Computed values

hydroxylated MgO(111) surface with 13.1 bridging OH groups per nm², surface O atom (bonded to 3 Mg, and to Mo of the adsorbate; level with the adsorbate-free surface's top heavy atom) beside the adsorbed product of the step O-H* + MoO2Cl2 → O-MoO2Cl* + HCl, coverage 1.09 per nm²
functional: r2SCAN+rVV10
remark: the product may have lower forms
shortest O–Mg bond length: 2.04 Å
longest O–Mg bond: 2.12 Å
length of the O-Mo bond to the adsorbed species: 1.85 Å